Simulation summary

Within HSE06 hybrid DFT, CoPtCu<sub>2</sub>Al<sub>4</sub> (P4mm, no. 99) (remark: doubtful: it includes the strain energy of another functional's geometry) is found to have a formation energy of -0.51 eV/atom. Within AM05, SrFeAlSe<sub>4</sub> (P4/nbm, no. 125) is found to have a density of states within about 0.4 eV of the Fermi level of 0.404 states/eV per atom, a spin polarisation near the Fermi level of -2.74 % and a largest spin moment on one atom of 3.512 μB. CoPd<sub>5</sub> (Cmmm, no. 65) was studied in BLYP, where its density of states within about 0.2 eV of the Fermi level equals 1.462 states/eV per atom, its spin polarisation near the Fermi level equals -58.43 % and its largest spin moment on one atom equals 2.139 μB. BaMgAuSi<sub>2</sub> (I-4m2, no. 119) was studied in MACE-MPA-0 (machine-learned potential), where its elastic constant C44 equals 51.63 GPa, its Poisson's ratio (Hill average) equals 0.246, its longitudinal speed of sound in a polycrystal equals 4.377 km/s, its transverse speed of sound in a polycrystal equals 2.539 km/s and its elastic Debye temperature equals 297.7 K. MnPt<sub>2</sub>Ni<sub>5</sub> (Cmmm, no. 65) was studied in GGA-PBEsol, where its density of states within about 0.2 eV of the Fermi level equals 1.379 states/eV per atom, its spin polarisation near the Fermi level equals -42.49 % and its largest spin moment on one atom equals 3.276 μB. Within TASK, Pt2Zn4InSi (P-6m2) (on the lattice of Pt2Zn4AlSi) is found to have a density of states within about 0.2 eV of the Fermi level of 0.135 states/eV per atom. Within r2SCAN meta-GGA, PtGe<sub>3</sub>Ni<sub>2</sub>Si<sub>3</sub> (Amm2, no. 38) is found to have a density of states within about 0.2 eV of the Fermi level of 0.379 states/eV per atom. RuZrNbN<sub>2</sub> (R3m, no. 160) was studied in r2SCAN meta-GGA, where its volume equals 12.5 Å³/atom. Within r²SCAN50, PbCd<sub>2</sub>ZnSe<sub>4</sub> (Pm, no. 6) is found to have a calculated band gap of 3.33 eV. TiMnS<sub>8</sub> (P422, no. 89) was studied in MACE-MPA-0 (machine-learned potential) (remark: without LO-TO splitting), where its highest zone-center phonon equals 360 cm-1. Within HSE06+D3(BJ), XeF<sub>2</sub> (xenon(II) fluoride) (Fm-3m, no. 225) (remark: doubtful: a missing or small moment may come from starting with too little spin, or none) is found to have a density of states within about 0.2 eV of the Fermi level of 1.741 states/eV per atom and a mean Fermi velocity of 2.096 10⁵ m/s. CoNiAg (P3m1, no. 156) was studied in PBEsol+DMFT, where its largest lasting moment of a d shell in the paramagnet equals 1.376 μB, its largest instantaneous moment of a d shell equals 1.783 μB and its mass enhancement of the quasiparticles equals 3.924. MgMoN<sub>2</sub> (P6<sub>3</sub>/mmc, no. 194) was studied in GGA-PBEsol, where its electron effective mass equals 0.60 m_e. Within GW (G₀W₀@r²SCAN), Mo<sub>2</sub>VReTe<sub>8</sub> (Imm2, no. 44) (+2% isotropic strain within the (010) plane) is found to have a calculated band gap of 0.58 eV. LuTa<sub>3</sub>O<sub>9</sub> (Pnma, no. 62) was studied in r2SCAN meta-GGA, where its static dielectric constant equals 39.6. Within GGA-PBEsol, LaMoSbO<sub>6</sub> (P312, no. 149) is found to have a shear modulus (Hill average) of 44.41 GPa, a Young's modulus (Hill average) of 118.6 GPa, an elastic constant C11 of 213.9 GPa, an elastic constant C12 of 127.9 GPa and an elastic constant C13 of 80.70 GPa. Within HSE06+D3, Cl (elemental chlorine) (I-43m, no. 217) is found to have a density of 1.079 g/cm³, a mean distance to the nearest neighbour of 1.964 Å and a shortest distance from Cl to another atom of 1.964 Å. In experiments on Cl2 (solid, Cmce), the density is 2.03 g/cm³ (solid state). Sb (elemental antimony) (Im-3m, no. 229) (at p = 2 GPa) was studied in LDA (VWN), where its density of states within about 0.2 eV of the Fermi level equals 0.615 states/eV per atom and its mean Fermi velocity equals 14.26 10⁵ m/s. Within GGA-PBEsol, TaNi<sub>6</sub>Cd (P4/mmm, no. 123) (-2% isotropic strain within the (001) plane) is found to have a reflectance at 589 nm of 62.44 %, a refractive index at 589 nm of 2.818, an extinction coefficient at 589 nm of 3.929, a refractive index at 193 nm of 1.214 and an extinction coefficient at 193 nm of 1.992. Within GGA-PBEsol, TiTa<sub>4</sub>Fe<sub>5</sub> (P4/mmm, no. 123) (+2.4% isotropic strain within the (001) plane) (remark: doubtful) is found to have a magnetic moment of 0.35 μB/atom. Within GGA-PBEsol, Pt<sub>2</sub>NiAgCo<sub>8</sub> (P2/m, no. 10) (+2% strain along the [010] axis, no transverse cell relaxation) is found to have a magnetic moment of 1.27 μB/atom. Within r2SCAN meta-GGA, Ru<sub>7</sub>Pt (Fmm2, no. 42) (uniaxial [010] strain of +2%) is found to have a density of states within about 0.2 eV of the Fermi level of 0.882 states/eV per atom, an energy relative to the unstrained cell of 9.587 meV/atom and a uniaxial stress, positive in tension of 10.98 GPa. Y4AlBi5 (I4/m) was studied in BEEF-vdW, where its density of states within about 0.2 eV of the Fermi level equals 0.406 states/eV per atom. Within GGA-PBEsol, KLa<sub>2</sub>NbO<sub>6</sub> (R3, no. 146) is found to have a formation energy of -3.04 eV/atom.